Relaxed structures from a DFT study of Te on P's site in GaP (F-43m)

They can include metastable forms and reference structures, such as a clean host or a free molecule. Learned potentials proposed many of the starting structures, and made any amorphous part.

A periodic cell (Ga128P127Te, charge +1), relaxed in HSE06:
256
Lattice="-10.9302 10.9302 10.9302 10.9302 -10.9302 10.9302 10.9302 10.9302 -10.9302" pbc="T T T"
Ga 10.767 8.359 -8.359
Te 12.296 6.831 -6.831
P 9.524 9.603 -6.822
Ga 8.175 8.194 -5.469
Ga 10.768 5.303 -5.303
P 6.823 4.094 -4.094
P 12.305 4.059 -4.06
P 9.524 6.84 -4.06
P 6.827 9.565 -4.097
Ga 5.457 2.727 -2.728
Ga 10.92 2.7 -2.7
Ga 16.394 2.733 -2.733
Ga 2.73 5.465 -2.732
Ga 8.164 5.456 -2.7
Ga 13.658 5.469 -2.711
Ga 5.46 8.196 -2.732
Ga 10.933 8.194 -2.711
Ga 8.198 10.929 -2.733
Ga 5.469 13.658 -2.74
P 6.829 1.364 -1.364
P 12.299 1.35 -1.351
P 17.759 1.368 -1.368
P 4.096 4.1 -1.365
P 9.559 4.094 -1.359
P 15.03 4.097 -1.363
P 1.366 6.831 -1.366
P 6.815 6.835 -1.351
P 12.296 6.831 -1.353
P 4.097 9.562 -1.368
P 9.562 9.565 -1.363
P 6.833 12.294 -1.368
P 4.103 15.025 -1.373
Ga 5.463 -0.001 0.001
Ga 10.928 -0.01 0.01
Ga 16.387 0.005 -0.005
Ga 2.73 2.737 -0.001
Ga 8.192 2.727 0.007
Ga 13.66 2.732 0.005
Ga -0.001 5.467 -0.001
Ga 5.454 5.463 0.01
Ga 10.924 5.46 0.009
Ga 2.732 8.196 -0.001
Ga 8.196 8.196 0.005
Ga 0.001 10.926 0
Ga 5.469 10.923 -0.005
Ga 2.741 13.63 -0.033
Ga 2.728 19.124 -0.022
P 1.375 -1.327 1.327
P 1.356 14.99 1.327
P 6.834 -1.365 1.365
P 12.297 -1.371 1.371
P 17.754 -1.362 1.362
P 4.099 1.369 1.365
P 9.564 1.365 1.368
P 15.027 1.367 1.367
P 1.365 4.101 1.366
P 6.829 4.1 1.368
P 12.296 4.098 1.369
P -1.362 6.83 1.371
P 4.094 6.832 1.371
P 9.563 6.831 1.369
P 1.366 9.562 1.366
P 6.832 9.562 1.367
P 4.103 12.289 1.362
Ga 2.894 16.233 2.571
Ga 5.486 -2.737 2.737
Ga 10.931 -2.735 2.735
Ga 16.386 -2.728 2.727
Ga 2.728 0.022 2.737
Ga 8.202 0 2.734
Ga 13.66 0.001 2.733
Ga 19.095 0.032 2.724
Ga -0.006 2.741 2.727
Ga 5.465 2.737 2.734
Ga 10.93 2.732 2.735
Ga 16.385 2.742 2.731
Ga -2.734 5.467 2.733
Ga 2.73 5.466 2.735
Ga 8.196 5.465 2.735
Ga 13.66 5.467 2.734
Ga 0.001 8.196 2.735
Ga 5.465 8.196 2.733
Ga 10.932 8.195 2.734
Ga -2.734 10.926 2.734
Ga 2.737 10.921 2.727
Ga 8.207 10.92 2.731
Ga 0.003 13.641 2.736
Ga 5.497 13.63 2.724
P 6.844 -4.099 4.099
P 12.296 -4.099 4.099
P 17.747 -4.099 4.099
P 9.566 -1.366 4.099
P 15.026 -1.366 4.099
P 4.137 -1.327 4.09
P 1.366 1.379 4.099
P 6.846 1.382 4.096
P 12.296 1.366 4.099
P 17.745 1.382 4.102
P -1.368 4.101 4.099
P 4.099 4.101 4.099
P 9.568 4.103 4.098
P 15.024 4.103 4.1
P -4.099 6.831 4.099
P 1.366 6.831 4.099
P 6.831 6.831 4.099
P 12.296 6.831 4.099
P -1.368 9.562 4.099
P 4.099 9.562 4.099
P 9.568 9.559 4.1
P 1.366 12.283 4.099
P 6.846 12.281 4.102
P -1.406 14.99 4.09
P 4.137 14.99 4.108
Ga 5.486 -5.461 5.461
Ga 10.931 -5.463 5.463
Ga 16.385 -5.471 5.47
Ga 8.206 -2.727 5.47
Ga 13.661 -2.735 5.463
Ga 0.003 0.022 5.461
Ga 5.497 0.032 5.474
Ga 10.932 0.001 5.465
Ga 16.39 0 5.463
Ga -2.734 2.737 5.463
Ga 2.737 2.741 5.47
Ga 8.207 2.742 5.467
Ga 13.662 2.732 5.463
Ga -5.465 5.465 5.463
Ga 0.001 5.466 5.463
Ga 5.465 5.467 5.465
Ga 10.932 5.467 5.464
Ga -2.734 8.196 5.465
Ga 2.73 8.196 5.463
Ga 8.196 8.197 5.463
Ga 13.66 8.195 5.464
Ga -0.006 10.921 5.47
Ga 5.465 10.926 5.463
Ga -2.766 13.63 5.474
Ga 2.728 13.641 5.461
Ga 2.894 -2.571 5.627
P 6.834 -6.833 6.833
P 12.297 -6.827 6.827
P 9.566 -4.099 6.832
P 15.026 -4.099 6.832
P 6.838 -1.362 6.836
P 12.295 -1.371 6.827
P -1.368 1.369 6.833
P 4.103 1.373 6.836
P 9.565 1.368 6.83
P 15.027 1.365 6.83
P -4.098 4.1 6.83
P 1.366 4.101 6.832
P 6.832 4.101 6.83
P 12.296 4.098 6.829
P -1.362 6.832 6.827
P 4.094 6.83 6.827
P 9.563 6.831 6.829
P -4.101 9.562 6.83
P 1.365 9.562 6.832
P 6.829 9.563 6.83
P -1.371 12.289 6.836
P 4.099 12.293 6.833
P 4.137 -4.108 6.871
P 1.356 -1.327 6.871
Ga 10.928 -8.188 8.188
Ga 8.202 -5.463 8.198
Ga 5.497 -2.724 8.23
Ga 10.932 -2.733 8.198
Ga 2.741 0.032 8.23
Ga 8.204 0.005 8.203
Ga 13.664 -0.01 8.188
Ga 0.001 2.737 8.198
Ga 5.469 2.74 8.203
Ga 10.931 2.732 8.193
Ga -2.723 5.463 8.188
Ga 2.732 5.467 8.198
Ga 8.196 5.467 8.193
Ga 13.667 5.46 8.189
Ga -5.465 8.196 8.193
Ga -0.001 8.196 8.198
Ga 5.454 8.199 8.188
Ga 10.924 8.203 8.189
Ga -2.738 10.923 8.203
Ga 2.73 10.926 8.198
Ga 8.192 10.935 8.191
P 12.299 -9.548 9.548
P 12.293 1.35 9.548
P -4.084 6.835 9.548
P 6.815 6.828 9.548
P 9.564 -6.83 9.563
P 6.846 -4.102 9.58
P 4.103 -1.362 9.571
P 9.565 -1.367 9.565
P 1.362 1.382 9.58
P 6.833 1.368 9.566
P -1.365 4.1 9.563
P 4.097 4.101 9.565
P 9.562 4.097 9.561
P 1.366 6.831 9.564
P 12.296 6.831 9.551
P -6.831 9.565 9.561
P -1.366 9.562 9.565
P 4.096 9.563 9.563
P 9.559 9.568 9.557
Ga 10.921 -10.898 10.898
Ga 8.192 -8.191 10.925
Ga 5.465 -5.463 10.935
Ga 2.737 -2.728 10.939
Ga 8.207 -2.731 10.94
Ga 0.001 0 10.935
Ga 5.469 0.005 10.937
Ga -2.726 2.728 10.925
Ga 2.734 2.742 10.94
Ga 8.198 2.733 10.931
Ga -5.433 5.456 10.898
Ga 0.001 5.465 10.929
Ga 5.46 5.467 10.93
Ga 10.933 5.469 10.908
Ga -2.729 8.196 10.93
Ga 2.73 8.197 10.93
Ga 8.164 8.207 10.898
P 9.559 -9.557 12.292
P 6.829 -6.83 12.298
P 4.099 -4.099 12.299
P 1.366 -1.366 12.299
P 6.832 -1.367 12.298
P -1.365 1.365 12.298
P 4.097 1.367 12.298
P 9.562 1.363 12.295
P -4.092 4.094 12.292
P 1.365 4.103 12.301
P 6.828 4.097 12.295
P -6.793 6.84 12.257
P -1.365 6.831 12.296
P 4.096 6.831 12.296
P 9.524 6.822 12.257
Ga 5.465 -2.733 13.665
Ga 2.732 0.001 13.665
Ga 0.001 2.732 13.663
Ga 5.46 2.732 13.665
Ga -2.724 5.46 13.658
Ga 2.731 5.467 13.665
Ga 8.175 5.469 13.667
P 4.094 -1.371 15.028
P 1.366 1.366 15.029
P 6.815 1.35 15.026
P -1.365 4.098 15.029
P 4.096 4.098 15.029
Ga -0.001 0.001 16.393
Ga 5.454 -0.01 16.397
Ga -2.729 2.732 16.394
Ga 2.73 2.732 16.395
P 4.099 -4.099 17.759
P 1.365 -1.366 17.759
P -1.366 1.367 17.76
P 4.096 1.365 17.761
Ga 2.73 0 19.123

A periodic cell (Ga128P127Te, charge +1), relaxed in DD-r2SCAN (10.7% exact exchange):
256
Lattice="-10.8878 10.8878 10.8878 10.8878 -10.8878 10.8878 10.8878 10.8878 -10.8878" pbc="T T T"
Ga 10.725 8.328 -8.327
Te 12.248 6.805 -6.805
P 9.487 9.566 -6.796
Ga 8.144 8.162 -5.447
Ga 10.726 5.282 -5.282
P 6.797 4.078 -4.078
P 4.08 6.805 -4.082
P 6.801 9.528 -4.081
P 12.257 4.044 -4.043
P 9.487 6.814 -4.043
Ga 5.436 2.717 -2.717
Ga 10.878 2.689 -2.689
Ga 16.33 2.723 -2.723
Ga 2.719 5.444 -2.721
Ga 8.132 5.435 -2.689
Ga 13.606 5.448 -2.7
Ga 5.439 8.164 -2.721
Ga 10.891 8.162 -2.7
Ga 8.166 10.887 -2.723
Ga 5.448 13.605 -2.729
P 6.802 1.359 -1.359
P 17.69 1.363 -1.363
P 4.08 4.084 -1.359
P 9.522 4.078 -1.353
P 14.972 4.082 -1.358
P 1.36 6.805 -1.361
P 4.081 9.525 -1.362
P 9.525 9.528 -1.358
P 6.806 12.247 -1.363
P 4.087 14.966 -1.368
P 12.251 1.345 -1.345
P 6.788 6.808 -1.345
P 12.248 6.805 -1.348
Ga 5.442 -0.001 0.001
Ga 10.886 -0.01 0.01
Ga 16.324 0.005 -0.005
Ga 2.719 2.726 0
Ga 8.16 2.717 0.008
Ga 13.607 2.721 0.005
Ga 0 5.446 0
Ga 5.433 5.442 0.01
Ga 10.882 5.439 0.009
Ga 2.721 8.164 0
Ga 8.165 8.164 0.005
Ga 0.001 10.883 0
Ga 5.448 10.88 -0.005
Ga 2.73 13.577 -0.033
Ga 2.718 19.05 -0.021
P 1.369 -1.322 1.322
P 1.351 14.931 1.322
P 6.807 -1.36 1.36
P 12.249 -1.366 1.366
P 17.685 -1.357 1.357
P 4.084 1.364 1.36
P 9.527 1.36 1.363
P 14.968 1.362 1.362
P 1.36 4.085 1.361
P 6.803 4.084 1.363
P 12.248 4.082 1.363
P -1.357 6.804 1.366
P 4.078 6.806 1.366
P 9.526 6.805 1.363
P 1.36 9.525 1.361
P 6.806 9.525 1.362
P 4.087 12.241 1.357
Ga 2.883 16.17 2.56
Ga 5.465 -2.726 2.726
Ga 10.888 -2.724 2.724
Ga 16.322 -2.717 2.717
Ga 2.718 0.022 2.726
Ga 8.17 0 2.724
Ga 13.607 0.001 2.722
Ga 19.02 0.033 2.713
Ga -0.006 2.731 2.717
Ga 5.444 2.726 2.724
Ga 10.887 2.721 2.724
Ga 16.321 2.732 2.721
Ga -2.723 5.446 2.722
Ga 2.719 5.445 2.724
Ga 8.165 5.444 2.724
Ga 13.607 5.446 2.723
Ga 0.002 8.165 2.724
Ga 5.444 8.164 2.722
Ga 10.889 8.164 2.723
Ga -2.723 10.883 2.724
Ga 2.726 10.879 2.717
Ga 8.175 10.878 2.721
Ga 0.003 13.588 2.726
Ga 5.476 13.577 2.713
P 6.817 -4.083 4.083
P 12.248 -4.083 4.083
P 17.679 -4.083 4.083
P 9.528 -1.36 4.083
P 14.968 -1.36 4.083
P 4.122 -1.322 4.074
P 1.36 1.374 4.083
P 6.82 1.377 4.08
P 12.248 1.361 4.083
P 17.676 1.377 4.086
P -1.362 4.085 4.083
P 4.083 4.085 4.083
P 9.531 4.088 4.082
P 14.965 4.088 4.084
P -4.084 6.805 4.083
P 1.36 6.805 4.083
P 6.804 6.805 4.083
P 12.248 6.805 4.083
P -1.362 9.525 4.083
P 4.083 9.525 4.083
P 9.531 9.522 4.084
P 1.36 12.236 4.083
P 6.82 12.233 4.086
P -1.401 14.931 4.074
P 4.122 14.931 4.092
Ga 5.465 -5.44 5.441
Ga 10.888 -5.442 5.442
Ga 16.322 -5.449 5.449
Ga 8.174 -2.717 5.449
Ga 13.608 -2.724 5.442
Ga 0.003 0.022 5.441
Ga 10.889 0.001 5.444
Ga 16.327 0.001 5.442
Ga -2.723 2.726 5.442
Ga 2.726 2.731 5.449
Ga 8.175 2.732 5.446
Ga 13.609 2.721 5.442
Ga -5.444 5.444 5.442
Ga 0.002 5.445 5.442
Ga 5.444 5.446 5.444
Ga 10.889 5.446 5.443
Ga -2.723 8.164 5.444
Ga 2.719 8.165 5.442
Ga 8.165 8.166 5.442
Ga 13.607 8.164 5.443
Ga -0.006 10.879 5.449
Ga 5.444 10.883 5.442
Ga 2.718 13.588 5.441
Ga 5.476 0.033 5.453
Ga -2.755 13.577 5.453
Ga 2.883 -2.56 5.606
P 6.807 -6.806 6.807
P 12.249 -6.8 6.8
P 4.122 -4.092 6.844
P 9.528 -4.083 6.806
P 6.812 -1.357 6.81
P 12.247 -1.366 6.8
P 1.351 -1.322 6.844
P -1.363 1.364 6.807
P 4.087 1.368 6.81
P 9.528 1.362 6.804
P 14.969 1.36 6.803
P -4.082 4.084 6.803
P 1.361 4.085 6.806
P 6.806 4.085 6.804
P 12.248 4.082 6.803
P -6.805 6.805 6.803
P -1.357 6.806 6.8
P 4.078 6.804 6.8
P 9.526 6.805 6.803
P -4.085 9.525 6.804
P 1.36 9.525 6.806
P 6.803 9.526 6.803
P -1.366 12.241 6.81
P 4.084 12.246 6.807
Ga 10.886 -8.156 8.156
Ga 8.17 -5.442 8.167
Ga 5.476 -2.713 8.199
Ga 10.889 -2.722 8.167
Ga 2.73 0.033 8.199
Ga 8.173 0.005 8.171
Ga 13.611 -0.01 8.156
Ga 0.001 2.726 8.167
Ga 5.448 2.729 8.171
Ga 10.889 2.721 8.162
Ga -2.713 5.442 8.156
Ga 2.721 5.446 8.167
Ga 8.165 5.446 8.162
Ga 13.614 5.439 8.157
Ga -5.444 8.164 8.162
Ga 0 8.164 8.167
Ga 5.433 8.168 8.156
Ga 10.882 8.171 8.157
Ga -2.728 10.88 8.171
Ga 2.719 10.883 8.167
Ga 8.16 10.893 8.159
P 12.251 -9.511 9.511
P 9.527 -6.803 9.526
P 6.82 -4.086 9.543
P 4.087 -1.357 9.534
P 9.528 -1.362 9.529
P 12.245 1.345 9.511
P 1.357 1.377 9.543
P 6.806 1.363 9.529
P -1.36 4.084 9.526
P 4.081 4.085 9.529
P 9.525 4.082 9.524
P -4.068 6.808 9.511
P 1.36 6.805 9.527
P 6.788 6.802 9.511
P 12.248 6.805 9.514
P -6.804 9.528 9.524
P -1.361 9.525 9.529
P 4.08 9.526 9.526
P 9.522 9.531 9.52
Ga 10.878 -10.855 10.855
Ga 8.16 -8.159 10.883
Ga 5.444 -5.442 10.893
Ga 2.726 -2.717 10.897
Ga 8.175 -2.72 10.898
Ga 0.001 0.001 10.893
Ga 5.448 0.005 10.895
Ga -2.715 2.717 10.883
Ga 2.723 2.732 10.898
Ga 8.166 2.723 10.889
Ga -5.412 5.435 10.855
Ga 0.001 5.444 10.887
Ga 5.439 5.446 10.888
Ga 10.891 5.448 10.866
Ga -2.718 8.164 10.888
Ga 2.719 8.166 10.887
Ga 8.132 8.175 10.855
P 9.522 -9.52 12.245
P 9.525 1.358 12.248
P -4.076 4.078 12.245
P 6.801 4.082 12.248
P -6.766 6.814 12.21
P -1.359 6.805 12.248
P 4.08 6.805 12.248
P 9.487 6.796 12.21
P 6.803 -6.803 12.25
P 4.083 -4.083 12.251
P 1.36 -1.36 12.251
P 6.806 -1.362 12.251
P -1.36 1.36 12.25
P 4.081 1.362 12.251
P 1.359 4.088 12.254
Ga 5.444 -2.722 13.612
Ga 2.721 0.001 13.612
Ga 0.001 2.721 13.61
Ga 5.439 2.721 13.612
Ga -2.714 5.439 13.605
Ga 2.72 5.446 13.612
Ga 8.144 5.448 13.614
P 4.078 -1.366 14.97
P 6.788 1.345 14.968
P 1.36 1.361 14.971
P -1.359 4.082 14.971
P 4.08 4.082 14.971
Ga 0 0.001 16.33
Ga 5.433 -0.01 16.334
Ga -2.718 2.721 16.33
Ga 2.719 2.721 16.332
P 1.36 -1.36 17.691
P -1.361 1.362 17.691
P 4.08 1.36 17.692
Ga 2.719 0.001 19.049

A periodic cell (Ga128P127Te, charge +1), relaxed in r2SCAN:
256
Lattice="-10.9039 10.9039 10.9039 10.9039 -10.9039 10.9039 10.9039 10.9039 -10.9039" pbc="T T T"
Ga 10.74 8.341 -8.341
Te 12.266 6.815 -6.815
P 9.5 9.581 -6.806
Ga 8.156 8.174 -5.455
Ga 10.74 5.289 -5.289
P 6.807 4.084 -4.084
P 4.086 6.815 -4.088
P 6.811 9.542 -4.087
P 12.275 4.049 -4.049
P 9.5 6.824 -4.049
Ga 5.444 2.721 -2.721
Ga 10.894 2.693 -2.693
Ga 16.354 2.727 -2.727
Ga 8.144 5.443 -2.693
Ga 2.723 5.452 -2.725
Ga 13.625 5.456 -2.704
Ga 5.447 8.176 -2.725
Ga 10.907 8.174 -2.704
Ga 8.178 10.903 -2.727
Ga 5.456 13.625 -2.733
P 6.812 1.361 -1.361
P 17.716 1.365 -1.365
P 4.086 4.09 -1.361
P 9.536 4.084 -1.355
P 14.994 4.087 -1.359
P 1.362 6.815 -1.363
P 4.087 9.539 -1.364
P 9.539 9.542 -1.359
P 6.816 12.265 -1.365
P 4.093 14.988 -1.37
P 12.269 1.347 -1.347
P 6.798 6.818 -1.347
P 12.266 6.815 -1.35
Ga 5.45 -0.001 0.001
Ga 10.901 -0.01 0.01
Ga 16.348 0.005 -0.005
Ga 2.723 2.73 0
Ga 8.172 2.721 0.008
Ga 13.627 2.725 0.005
Ga 10.898 5.447 0.009
Ga 0 5.454 0
Ga 5.441 5.45 0.01
Ga 2.725 8.176 0
Ga 8.177 8.176 0.005
Ga 0.001 10.899 0
Ga 5.456 10.896 -0.005
Ga 2.734 13.597 -0.033
Ga 2.722 19.078 -0.021
P 1.371 -1.323 1.323
P 1.353 14.953 1.323
P 6.818 -1.362 1.362
P 12.267 -1.368 1.368
P 17.711 -1.358 1.359
P 4.09 1.366 1.362
P 9.541 1.361 1.365
P 14.99 1.364 1.364
P 1.362 4.091 1.363
P 6.813 4.09 1.365
P 12.266 4.088 1.365
P -1.359 6.814 1.368
P 4.084 6.816 1.368
P 9.54 6.815 1.365
P 1.363 9.539 1.363
P 6.816 9.539 1.364
P 4.093 12.259 1.359
Ga 2.888 16.193 2.563
Ga 5.473 -2.73 2.73
Ga 10.904 -2.728 2.728
Ga 16.346 -2.721 2.721
Ga 2.722 0.022 2.73
Ga 8.182 0 2.728
Ga 13.627 0.001 2.726
Ga 19.048 0.033 2.717
Ga -0.006 2.735 2.721
Ga 5.452 2.73 2.728
Ga 10.903 2.725 2.728
Ga 16.345 2.736 2.724
Ga -2.727 5.454 2.726
Ga 2.723 5.453 2.728
Ga 8.177 5.452 2.728
Ga 13.627 5.454 2.727
Ga 0.002 8.177 2.728
Ga 5.452 8.176 2.726
Ga 10.905 8.176 2.727
Ga -2.727 10.899 2.728
Ga 2.73 10.895 2.721
Ga 8.187 10.894 2.724
Ga 0.003 13.608 2.73
Ga 5.484 13.597 2.717
P 6.827 -4.089 4.089
P 12.266 -4.089 4.089
P 17.705 -4.089 4.089
P 9.542 -1.362 4.089
P 14.99 -1.362 4.089
P 4.128 -1.323 4.08
P 1.362 1.376 4.089
P 6.83 1.379 4.086
P 12.266 1.363 4.089
P 17.702 1.379 4.092
P -1.364 4.091 4.089
P 4.089 4.091 4.089
P 9.545 4.094 4.088
P 14.987 4.094 4.09
P -4.09 6.815 4.089
P 1.362 6.815 4.089
P 6.814 6.815 4.089
P 12.266 6.815 4.089
P -1.364 9.539 4.089
P 4.089 9.539 4.089
P 9.545 9.536 4.09
P 1.362 12.254 4.089
P 6.83 12.251 4.092
P -1.404 14.953 4.08
P 4.128 14.953 4.098
Ga 5.473 -5.448 5.448
Ga 10.904 -5.45 5.45
Ga 0.003 0.022 5.448
Ga 0.002 5.453 5.45
Ga 2.723 8.177 5.45
Ga 2.722 13.608 5.448
Ga 16.346 -5.457 5.457
Ga 8.186 -2.721 5.457
Ga 13.628 -2.728 5.45
Ga 5.484 0.033 5.461
Ga 10.905 0.001 5.452
Ga 16.351 0 5.45
Ga -2.727 2.73 5.45
Ga 2.73 2.735 5.457
Ga 8.187 2.736 5.454
Ga 13.629 2.725 5.45
Ga -5.452 5.452 5.45
Ga 5.452 5.454 5.452
Ga 10.905 5.454 5.451
Ga -2.727 8.176 5.452
Ga 8.177 8.178 5.45
Ga 13.627 8.176 5.451
Ga -0.006 10.895 5.457
Ga 5.452 10.899 5.45
Ga -2.76 13.597 5.461
Ga 2.888 -2.563 5.615
P 6.818 -6.816 6.817
P 12.267 -6.81 6.81
P 9.542 -4.089 6.816
P 6.822 -1.358 6.82
P 12.265 -1.368 6.81
P -1.365 1.366 6.817
P 4.093 1.37 6.82
P 9.542 1.364 6.814
P 14.991 1.361 6.813
P -4.088 4.09 6.813
P 1.363 4.091 6.816
P 6.816 4.091 6.814
P 12.266 4.088 6.813
P -6.815 6.815 6.813
P -1.359 6.816 6.81
P 4.084 6.814 6.81
P 9.54 6.815 6.813
P -4.091 9.539 6.814
P 1.362 9.539 6.816
P 6.813 9.54 6.813
P -1.368 12.259 6.82
P 4.09 12.264 6.817
P 4.128 -4.098 6.855
P 1.353 -1.323 6.855
Ga 10.901 -8.168 8.168
Ga 8.182 -5.45 8.179
Ga 5.484 -2.717 8.211
Ga 10.905 -2.726 8.179
Ga 2.734 0.033 8.211
Ga 8.185 0.005 8.183
Ga 13.631 -0.01 8.168
Ga 0.001 2.73 8.179
Ga 5.456 2.733 8.183
Ga 10.905 2.725 8.174
Ga 13.634 5.447 8.169
Ga -2.716 5.45 8.168
Ga 2.725 5.454 8.179
Ga 8.177 5.454 8.174
Ga -5.452 8.176 8.174
Ga 0 8.176 8.179
Ga 5.441 8.18 8.168
Ga 10.898 8.183 8.169
Ga -2.732 10.896 8.183
Ga 2.723 10.899 8.179
Ga 8.172 10.909 8.171
P 12.269 -9.525 9.525
P 9.541 -6.813 9.54
P 4.093 -1.358 9.549
P 9.542 -1.364 9.543
P 12.263 1.347 9.525
P 6.816 1.365 9.543
P -1.362 4.09 9.54
P 4.087 4.091 9.543
P 9.539 4.087 9.538
P -4.074 6.818 9.525
P 1.362 6.815 9.541
P 6.798 6.812 9.525
P 12.266 6.815 9.528
P -6.814 9.542 9.538
P -1.363 9.539 9.543
P 4.086 9.54 9.54
P 9.536 9.545 9.534
P 6.83 -4.092 9.557
P 1.359 1.379 9.557
Ga 10.894 -10.871 10.871
Ga 8.172 -8.171 10.899
Ga 5.452 -5.45 10.909
Ga 2.73 -2.721 10.913
Ga 8.187 -2.724 10.914
Ga 0.001 0 10.909
Ga 5.456 0.005 10.911
Ga -2.719 2.721 10.899
Ga 2.727 2.736 10.914
Ga 8.178 2.727 10.905
Ga -5.42 5.443 10.871
Ga 0.001 5.452 10.903
Ga 5.447 5.454 10.904
Ga 10.907 5.456 10.882
Ga -2.722 8.176 10.904
Ga 2.723 8.178 10.903
Ga 8.144 8.187 10.871
P -6.776 6.824 12.227
P 9.5 6.806 12.227
P 9.536 -9.533 12.263
P 6.813 -6.813 12.268
P 4.089 -4.089 12.269
P 1.363 -1.362 12.269
P 6.816 -1.364 12.269
P -1.362 1.361 12.268
P 4.087 1.364 12.269
P 9.539 1.36 12.266
P -4.082 4.084 12.263
P 1.361 4.094 12.272
P 6.811 4.087 12.266
P -1.361 6.815 12.266
P 4.086 6.815 12.266
Ga 5.452 -2.726 13.632
Ga 2.725 0.001 13.632
Ga 0.001 2.725 13.63
Ga 5.447 2.725 13.632
Ga -2.718 5.447 13.625
Ga 2.724 5.454 13.632
Ga 8.156 5.456 13.634
P 4.084 -1.368 14.992
P 6.798 1.347 14.99
P 1.362 1.363 14.993
P -1.361 4.088 14.993
P 4.086 4.088 14.993
Ga 0 0.001 16.354
Ga 5.441 -0.01 16.358
Ga -2.722 2.725 16.354
Ga 2.723 2.725 16.356
P 1.362 -1.362 17.717
P -1.363 1.364 17.717
P 4.086 1.361 17.718
Ga 2.723 0 19.077
